K3OsO4(OH)2 (space group P21/m)
functional: DFT-r2SCAN
hole effective mass along b: 9.0 m_e
hole mass 9° off the a-axis: 9.9 m_e
mh* (9° from c*): 41 m_e

Ba3 Ga2 Si4 (space group C2/m)
functional: DFT-r2SCAN
density of states at the Fermi level: 0.38 per eV per atom